According to r²SCAN+rVV10, ZnO, layered hexagonal, buckling suppressed by constraint, Ca dopant on 25% of cation sites (clamped to the wurtzite phase's (0001) plane at -3% biaxial strain, one quasi-random Zn36Ca12O48 cell) has a Zn effective coordination number of 3.4, a mean interatomic distance from Zn to its bonded neighbors of 1.897 angstrom, a Ca effective coordination number of 4.4, a mean interatomic distance from Ca to its bonded neighbors of 2.216 angstrom, an O effective coordination number of 3.1 and a mean interatomic distance from O to its bonded neighbors of 1.930 angstrom.

At the r²SCAN+rVV10 level, layered hexagonal (held flat) Zn0.67Mg0.33O with La on 8.33% of the cation sites and compensating vacancies on 4.17% of the cation sites (stress-free, one quasi-random Zn26Mg16La4O48 cell) shows a Zn effective coordination number of 4.5, a mean interatomic distance from Zn to its bonded neighbors of 2.043 angstrom, a Mg effective coordination number of 4.6, a mean interatomic distance from Mg to its bonded neighbors of 2.034 angstrom, a La effective coordination number of 4.5 and a mean interatomic distance from La to its bonded neighbors of 2.297 angstrom.